Computed values

compound, space group, case, method, result
PdYMg, -, "(001)-oriented slab, approximately 13 Å thick, indexed in the unit cell of the ordered structure", DFT-PBEsol, density of states within about 0.2 eV of the Fermi level 0.803 states/eV per atom
Cu2Ni3Ru, "P3m1, No. 156", -, PET-OMat-S (machine-learned potential), shear modulus (Hill average) 83.36 GPa; Young's modulus (Hill average) 218.4 GPa; elastic constant C11 337.6 GPa; elastic constant C12 140.9 GPa; elastic constant C13 111.0 GPa; elastic constant C33 324.6 GPa